According to PBE, NbMoNi6 in P21/m (2 + 2 superlattice) has an average distance from Nb to its 12 nearest neighbors of 2.600 Å and an average distance from Mo to its 12 nearest neighbors of 2.571 Å.
According to PET-MAD-S 1.6 (machine-learned potential), rock-salt HfC in Fm-3m has a mean atomic volume of 12.5 A^3/atom.
At the PBE level, MnCoPtNi in Pmmm shows a net magnetization of 1.42 μ_B/atom.
At the PBEsol level, BiLiTe2 in I41/amd (remark: doubtful: the gap is so narrow that the bands may be inverted) shows an average electron effective mass of 0.05 m₀.
According to r2SCAN0, Ti2PdPtGeSi in Pmm2 (1 + 1 superlattice) has a theoretical band gap of 1.94 eV.
According to PBEsol, CrTiN2 in P4/nmm (4/4 superlattice) (remark: not the ground state) has a formation energy from the elements of -1.20 eV atom⁻¹.
According to PBEsol, AlN has an average electron effective mass of 0.29 m₀.
According to PW91, AlMnIn2O6 in P-6m2 (1/1 superlattice) has a net magnetization of 0.38 μ_B/atom.
At the WC level, GaAlIn2Sc2N6 in Pmm2 (1/1 superlattice) shows a hole eff. mass (directional harmonic avg.) of 0.476 m₀.
According to PBEsol, WNbTi2Zr2N6 in P3m1 (2/2 superlattice) has a formation energy from the elements of -1.47 eV atom⁻¹.
According to PBEsol, Ta2W2GeSi7 in Pm (2 + 2 superlattice) has a mean atomic volume of 14.1 A^3/atom.
At the WC level, millerite (NiS) in R3m (remark: doubtful: it includes the strain energy of another functional's geometry) shows a formation energy from the elements of -0.47 eV atom⁻¹. Experiment gives it a formation enthalpy of -82 kJ/mol (millerite, 298.15 K).
According to MACE-MPA-0 (machine-learned potential), SnHfGeSiO8 in Cmmm (2/2 superlattice) has a mean atomic volume of 10.7 A^3/atom.
At the rev-vdW-DF2 level, alpha-SnS shows a hole eff. mass (directional harmonic avg.) of 0.292 m₀. When it is measured, the hole mass is 0.95 m_e (orthorhombic, density-of-states).
At the PBEsol level, In2IBr in Amm2 (3/3 superlattice) shows a formation energy from the elements of -0.66 eV atom⁻¹.
At the r2SCAN level, Mg2SeS in P4/mmm (1/1 superlattice) shows a crystallographic density D_x of 3.494 g/cc, an average nearest-neighbour interatomic distance of 2.665 Å, an a-axis length of 3.773 Å, a lattice constant c of 5.330 Å, an average distance from Se to its 6 nearest neighbors of 2.667 Å and an average distance from S to its 6 nearest neighbors of 2.667 Å.